Computed values

[r2SCAN] Sc4PdCu2Ag (space group R-3m, #166): Sc–Pd nearest-neighbor distance = 2.79 Å, Sc–Cu nearest-neighbor distance = 2.82 Å, Sc–Ag nearest-neighbor distance = 2.88 Å
[r2SCAN+rVV10] RbCa2PuCl8 (space group P2/m, #10): Ca–Cl nearest-neighbor distance = 2.70 Å, Pu–Cl nearest-neighbor distance = 2.70 Å, Rb–Cl nearest-neighbor distance = 3.09 Å
[r2SCAN+rVV10] Hf2SbSe6 (space group C2/m, #12): Hf–Se nearest-neighbor distance = 2.65 Å, Sb–Se nearest-neighbor distance = 2.75 Å
[r2SCAN] Rb2LiFeH6 (space group P-3m1): Fe–H nearest-neighbor distance = 1.61 Å, Li–H nearest-neighbor distance = 1.93 Å, Rb–H nearest-neighbor distance = 2.97 Å
[r2SCAN] YbRhAl (space group Pnma, #62): Rh–Al nearest-neighbor distance = 2.56 Å, Yb–Rh nearest-neighbor distance = 2.91 Å
[r2SCAN+rVV10] Na2PuZr2Te6 (space group C2/m, #12): Zr–Te nearest-neighbor distance = 2.93 Å, Pu–Te nearest-neighbor distance = 3.11 Å, Na–Te nearest-neighbor distance = 3.15 Å
[r2SCAN+rVV10] KTlOsCl6 (space group C2, #5): Os–Cl nearest-neighbor distance = 2.29 Å, K–Cl nearest-neighbor distance = 3.05 Å, Tl–Cl nearest-neighbor distance = 3.05 Å
[r2SCAN+rVV10] AlSbI6 (space group C2/m, #12): Al–I nearest-neighbor distance = 2.48 Å, Sb–I nearest-neighbor distance = 2.74 Å